First-principles data

* ordered Mg0.2Zn0.8O (010) (Cmc2_1): r²SCAN IP 5.8 eV
* ordered Mg0.5Hg0.5Te (001) (P-4m2): r²SCAN IP 5.8 eV